Computed values

Within PET-OMat-S (machine-learned potential), GeSi3Sn2 in I-4m2 is found to have a lowest zone-centre optic mode frequency (negative when imaginary) of 66.40 1/cm, an average κ_L at room temperature of 43.11 W m⁻¹ K⁻¹, a lattice thermal conductivity κ_⊥ (normal to c) at room temperature of 48.00 W m⁻¹ K⁻¹ and a direction-averaged lattice contribution to the thermal conductivity at room temperature with every element isotopically pure of 53.02 W m⁻¹ K⁻¹.
HgSe2TeZn2 in Cm (sheared by +2.25% between the [100] and [010] axes) was studied in DFT-r2SCAN, where its avg. NN distance r_NN equals 2.535 Å, its min. Se–1NN distance equals 2.458 Å and its longest Se bond length in the first coordination shell equals 2.626 Å.
MoV5 in P4/mmm was studied in DFT-PBEsol (remark: without LO-TO splitting), where its ω_max(Γ) equals 286 1/cm.
Al3NbRh2 in P4/mmm (-1% isotropic strain within the (001) plane) was studied in DFT-r2SCAN, where its lowest zone-centre optic mode frequency (negative when imaginary) equals 118.0 1/cm.
Within DFT-HSE06, Lu2Rh2Sb in Immm (fixed La2Rh2Sb cell) is found to have a calculated VBM–CBM gap of 0.0 eV.
ZrAl3-type InPd3 was studied in OFR2, where its atomic volume equals 16 Å3/atom.
Within MS-B86bl, CsLiMnTe2 in I-4m2 (+1.6% biaxial strain in the (001) plane) (remark: not the ground state) is found to have a largest local magnetic moment (spin contribution) of 4.414 μ_B, an energy difference ΔE with respect to the unstrained lattice of 2.310 meV atom⁻¹ and an avg. in-plane stress (+ = tension) of 0.632 GPa.
SrAu2ZnSn in I-4m2 was studied in vdW-DF2 (remark: doubtful: it relaxed to a cell whose proportions differ from the given one's by over 8%), where its density of states N(E) averaged over approximately E_F ± 0.2 eV equals 0.574 states/eV per atom.
ordered Ga1.5Al0.5NP in Cm was studied in PET-OMat-S+D3(BJ) (machine-learned potential), where its Voigt–Reuss–Hill shear modulus equals 63.96 GPa, its Young's modulus (Voigt–Reuss–Hill average) equals 161.3 GPa, its VRH Poisson's ratio equals 0.261, its calculated Vickers hardness (empirical relation) equals 9.658 GPa, its isotropic aggregate V_P equals 6.667 km s⁻¹ and its S-wave velocity of the polycrystalline material equals 3.792 km s⁻¹.
Zr2Co2BiSb in P-4m2 (1 + 1 superlattice) was studied in r2SCAN+SOC (remark: doubtful), where its CBM effective mass equals 1.62 m0.
Within DFT-HSE06, Ca2LaO6Ta in C2/m is found to have a calculated VBM–CBM gap of 4.9 eV.
Within r2SCAN+D3(BJ), F2Lu2Pb in R-3m is found to have a theoretical density of 10.13 g/cm3, an avg. NN distance r_NN of 2.494 Å, a lattice parameter a of 3.468 Å, a lattice parameter c of 28.10 Å and a mean F-site bond distance (CN = 3) of 2.335 Å.